Calculations on an isolated sheet of InTe with PBEsol yield an EA of 3.87 eV.

With PBE, we obtain for an isolated sheet of Sb2Te3 an EA of 4.44 eV.

With PBEsol, we obtain for a sheet of InS (on the lattice of InSe) an EA of 4.01 eV.

Calculations on a sheet of Sb2SeTe2 (-3% biaxial strain in its plane) with PBE+D3 (remark: doubtful) yield an EA of 4.28 eV.

With PW91, we obtain for an isolated sheet of PtSSe (-1% biaxial strain in its plane) (remark: doubtful) an EA of 4.80 eV.

Calculations on an isolated sheet of GeBiInTe4 with PBE (remark: doubtful) yield an EA of 5.13 eV.

With PBEsol, we obtain for a sheet of Ga2Sb2S3Te2Se (remark: doubtful) an EA of 4.06 eV.

With r2SCAN+rVV10, we obtain for an isolated sheet of Zr3SSe3Te2 an EA of 4.94 eV.

Calculations on an isolated sheet of GeS (+1.5% biaxial strain in its plane) with r2SCAN yield an EA of 3.24 eV.

Calculations on an isolated sheet of BiSbS3 (+0.75% uniaxial strain in its plane, at right angles to a shortest lattice vector) with PBE (remark: doubtful) yield an EA of 5.32 eV.

With LAK, we obtain for an isolated sheet of ordered W0.5Mo0.5Se2 an EA of 3.63 eV.

Calculations on an isolated sheet of GaSe (+1% biaxial strain in its plane) with r2SCAN yield an EA of 3.79 eV.

Calculations on an isolated sheet of MoTe2 (+1.2% biaxial strain in its plane) with HSE06 yield an EA of 3.84 eV.

Calculations on an isolated sheet of ordered SnS1.5Se0.5 with HSEsol (remark: doubtful) yield an EA of 5.04 eV.

With PBE, we obtain for an isolated sheet of HfSeTe (+2.4% biaxial strain in its plane) an EA of 4.68 eV.

Calculations on an isolated sheet of AgBiCl4 (+2% uniaxial strain along a shortest lattice vector) with PBEsol yield an EA of 4.73 eV.